[HSE06 (CP2K, on a learned potential's structure, spin orbit: False)] Ge diffusion jump across site 3 along the 124° Si3+–O–Si4+ linkage in model A of the (111) Si/SiO₂ interface at a strain of -1.0%: defect formation energy E_form, taking the atom in crystalline silicon as the reference = 4.46 eV, net energy change on hopping = 1.17 eV
[LDA (VASP, on a learned potential's structure)] Σ5(310) grain boundary in Mo with C at interstitial site 3 (2-fold supercell): segregation energy normalized by the number of defects = -2.69 eV
[PET-MAD (a learned potential)] oxygen on Ag(111), after 3 L of O2 at 350 K: chemisorption energy of the last oxygen atoms added = -1.42 eV, mean ΔE_ads per adsorbed O atom = -1.46 eV
[PET-MAD (a learned potential)] oxygen on Al(111): adsorption energy E_ads of O at 1/4 monolayer = -5.42 eV, oxygen adsorption energy for the coverage step from 1/4 to 1/2 ML = -5.68 eV, differential adsorption energy of oxygen on going from 1/2 to 1 monolayer = -6.06 eV, vertical vibrational frequency of oxygen at a coverage of 1/4 monolayer = 395 1/cm
[PET-MAD (a learned potential, unrelaxed)] P for Ge in the film (site 4, with 2 Ti, 3 Ge and 1 Si as neighbours) at a contact of amorphous Ti0.33(Si,Ge)0.67 on Si0.5Ge0.5, sample 4: impurity segregation energy from the bulk = -0.104 eV
[HSE06 (VASP, on relaxed structures)] Sb hopping along Si²⁺-O-Si²⁺ at a Si(001)/SiO2 interface, model A (across 14: Si-O-Si 142°) at -1.4% strain: defect formation energy E_form, taking the atom in crystalline silicon as the reference = 2.62 eV, activation barrier E_a for the diffusion jump = 0.232 eV
[PET-MAD (a learned potential)] a (10-13) grain boundary in Ru with S for its roomy atom, in a 2-fold cell: segregation energy normalized by the number of defects = -0.0265 eV, excess volume per unit area = 0.463 Å
[PET-MAD (a learned potential)] Σ17(410) grain boundary in Cu with C in hole 1 and O for its roomy atom: segregation energy normalized by the number of defects = -0.6 eV, excess volume per unit area = 0.909 Å
[PET-MAD (a learned potential)] Sb hopping along Si⁰-Sn(for Si³⁺)-O at a Si(001)/SiO2 interface, model B (entry 5: Si-Si 2.34 Å, Si-O-Si 137°) at +0.4% strain: defect formation energy E_form, taking the atom in crystalline silicon as the reference = 1.79 eV, activation barrier E_a for the diffusion jump = 2.24 eV
[HSE06 + spin-orbit coupling] amorphous Ti₀.₅₀(Si,Ge)0.50 contact to Si₀.₅Ge₀.₅ with Sb replacing Ge in the film (wide sample 8, site 4, neighbouring atoms 1 Ti, 3 Ge and 1 Si): impurity segregation energy from the bulk = -1.54 eV, ΔSBH for electrons = -0.063 eV
[PET-MAD (a learned potential)] N jump along Si(0)-Si(II)-O in model B of the Si(001)–SiO₂ interface strained by +6.0% (entry no. 35, Si-Si distance 2.42 Å, Si-O-Si angle 145°): net energy change on hopping = 4.18 eV, activation barrier E_a for the diffusion jump = 4.42 eV
[a tunnelling model on HSE06 + spin-orbit coupling] S substituting for Ge in atomic layer 1 (site 7, coordinated by 3 Ti, 2 Ge and 1 Si) in wide sample 3 of the interface between Si₀.₅Ge₀.₅ and amorphous Ti₀.₅₀(Si,Ge)0.50: log₁₀[ρ_c/(Ω cm²)] = -8.85
[the mean of r2SCAN and BEEF-vdW] O/Rh(1 ML)/Ir(111) (1000 L O₂ dosed at 250 K): chemisorption energy of the last oxygen atoms added = -1.51 eV, mean ΔE_ads per adsorbed O atom = -1.73 eV
[LDA (SIESTA, on a learned potential's structure, single-ζ)] S-doped Σ13(320) boundary of molybdenum (S in interstice 2, large-volume Mo site vacant, S substituted for Mo at the small-volume site): area-specific resistance = 1.217 fΩ m²
[ωB97M-V (Psi4, def2-TZVPD)] H₃Si–PH₂ bond insertion by AlCl: binding energy of the pre-reaction complex = 12.90 kJ/mol, energy change of the reaction = -78.37 kJ/mol
[the mean of r2SCAN and BEEF-vdW] O2 on Mo(110), bare: O₂ dissociation barrier = 0.00 eV, reaction energy for dissociative O₂ adsorption = -8.25 eV, work function Φ before O₂ reaches the surface = 4.71 eV